First-principles data

Formula	Space group	Functional	Remark	Energy of mixing ΔE_mix (reference states: CoTeBr and CrTeBr, both in space group C2/m) [meV/atom]
CoCrTe2Br2	P-1	r2SCAN+rVV10	doubtful: it includes the strain energy of another functional's geometry	26.71